Calculated properties

| formula | symmetry | case | functional | energy relative to the Pc ordering with 38% unlike pairs [meV atom⁻¹] |
|---|---|---|---|---|
| ordered Ta0.5Nb0.5P | C2, monoclinic | Imm2-ordered | PBEsol | -0.644 |